Simulation summary

BiMn2O5 [Pbam], at 300 K; r²SCAN+U; κL along a 4.5 W/m·K; κL along b 5.9 W/m·K; c-axis phonon thermal conductivity kph 5.9 W/m·K
Ca6S5 [C2/m], at 600 K; r²SCAN+rVV10; κL along a 5.6 W/m·K; κL along b 5.3 W/m·K; c-axis phonon thermal conductivity kph 5.7 W/m·K
GdSr2SbO6 [P21/c, no. 14], at 600 K; DFT (r2SCAN); κ_lat 1.8 W/m·K; lattice thermal conductivity without isotope scattering 1.8 W/m·K; lattice thermal conductivity κL for 100 nm grains 1.6 W/m·K; phononic thermal diffusivity 0.66 mm²/s; CV 2.73 MJ/(m³ K); heat-capacity-weighted anharmonic linewidth (% of frequency) 6.1
AgMgC2O6 [P-1, no. 2], at 600 K; DFT (r2SCAN); κL along a 4.2 W/m·K; κL along b 3.1 W/m·K; c-axis phonon thermal conductivity kph 3.0 W/m·K
ZnCu2F8 [P21/c, no. 14], at 300 K; DFT (r2SCAN); κL along a 2.2 W/m·K; κL along b 1.1 W/m·K; c-axis phonon thermal conductivity kph 2.1 W/m·K
ScCuS2 [C2/m, no. 12], at 300 K; DFT (r2SCAN); κ_lat 3.3 W/m·K; lattice thermal conductivity without isotope scattering 3.3 W/m·K; lattice thermal conductivity κL for 100 nm grains 2.1 W/m·K; phononic thermal diffusivity 1.6 mm²/s; CV 2.07 MJ/(m³ K); heat-capacity-weighted anharmonic linewidth (% of frequency) 3.3
Ca2P2Se6 [R-3], at 600 K; r²SCAN+rVV10; κ_lat 1.2 W/m·K; lattice thermal conductivity without isotope scattering 1.2 W/m·K; lattice thermal conductivity κL for 100 nm grains 0.97 W/m·K; phononic thermal diffusivity 0.77 mm²/s; CV 1.51 MJ/(m³ K); heat-capacity-weighted anharmonic linewidth (% of frequency) 3.6
BeZnTe2 [Pmc21, no. 26], at 300 K; r²SCAN+rVV10; κ_lat 17 W/m·K; lattice thermal conductivity without isotope scattering 18 W/m·K; lattice thermal conductivity κL for 100 nm grains 7.0 W/m·K; phononic thermal diffusivity 11 mm²/s; CV 1.48 MJ/(m³ K); heat-capacity-weighted anharmonic linewidth (% of frequency) 0.55